Computed values

CoFeGe2 in P21, monoclinic, double counting: fixed, bands: pbesol, kelvin: 600 by PBEsol+DMFT at 600 K with a fixed double counting, paramagnetic => calculated paramagnetic-phase band gap from dynamical mean-field theory 0.0 eV, DMFT quasiparticle mass enhancement m*/mb 1.92, γ per formula unit (DMFT) 28.0 mJ/(mol K²), largest PM-state long-lived site magnetic moment along one axis calculated with DMFT 0.77 μ_B, maximum instantaneous local moment along a single axis (DMFT) 1.83 μ_B
CaGeSr in Pnma, orthorhombic by DFT (r2SCAN) => ρ 3.64 g/cm3, energy above the lowest-energy combination of other phases -32 meV/atom, atomization energy per atom 3.32 eV atom⁻¹